First-principles data

Mg$_2$PbSnSe$_4$ (space group Pmm2, #25)
functional: WC
electron effective mass: 0.19 m₀

ordered Mg$_{0.5}$Cd$_{0.5}$SnO$_2$ (space group Pmm2, #25)
functional: r2SCAN+D3(BJ)
remark: doubtful
electron effective mass: 0.41 m₀

Ge$_2$H$_6$O$_2$S (space group Cmcm, #63), uniaxially strained by -2.25% along [010], zero transverse strain
functional: HSE06+D3
electron effective mass: 0.76 m₀

ordered In$_{0.5}$Ga$_{0.5}$S$_{0.25}$Se$_{0.75}$ (space group Pm, #6), (001) plane strained biaxially by -3.6%
functional: rev-vdW-DF2
electron effective mass: 0.15 m₀